We ran DFT-HSE06 on (010)-oriented ScSi contact on (001)-oriented silicon, with gallium substituted for silicon at the interface (1.69×10¹⁴ per cm²) (remark: the Fermi level reaches a band edge; a lone dopant may differ; an idealized interface; the same calculation in r2SCAN failed its lab check) and found that its electron barrier is 0.07 eV and its hole barrier is 1.08 eV. We ran r2SCAN+rVV10 on VN(100) deposited on CuAlS₂(110) and found that its shortest distance across is 1.91 Å and its interface dipole is -1.39 eV. We ran r2SCAN+rVV10 with HSE06 band edges on a film of YPt₂(110) on Cu₂O(110) (remark: this method failed a lab check: a barrier's change between two metals on one substrate) and found that its electron barrier is 0.46 eV and its hole barrier is 1.50 eV. When YC₂/CdS(101̄0) is calculated with DFT-r2SCAN, the interface energy is -1.22 J/m². We ran HSE06 + spin-orbit coupling on the Hg₀.₁₂₅Mg₀.₈₇₅S₀.₄₃₇₅Se₀.₅₆₂₅/Zn₀.₂₅Cd₀.₁₈₇₅Mg₀.₅₆₂₅Se interface (substrate: InP(001)) and found that its electron barrier from the first layer into the second is 0.097 eV, its hole barrier from the first layer into the second is -0.264 eV, its calculated first layer's gap is 2.865 eV and its calculated second layer's gap is 2.698 eV. We ran DFT-r2SCAN on the monolayer WS₂/La₀.₈Si₀.₂O₁.₆ interface (remark: a learned potential made the glass; this method failed its lab check) and found that its insulator density is 5.597 g/cm³ and its insulator's optical permittivity is 3.793. We ran DFT-r2SCAN on Ti₃Cu₄/AlGaAs₂(110) and found that its interface energy is 0.25 J/m². We ran DFT-r2SCAN on a crystalline AlNb gate electrode on Al₂O₃, with 4.5 interfacial O atoms per nm² (remark: a learned potential made the glass) and found that its work function of the parted electrode is 4.459 eV and its unrelaxed work of separation is 2.094 J/m².